First-principles data

DFT-r2SCAN gives the 151Eu Mössbauer spectrum of Eu3Ag2 in P4/mbm an average Mössbauer isomer shift (IS) referenced to EuF3 of -6.4 mm/s. DFT-r2SCAN gives the 151Eu Mössbauer effect in monoclinic Eu2BN2I in P2_1/m, monoclinic an average Mössbauer isomer shift (IS) referenced to EuF3 of -11.2 mm/s.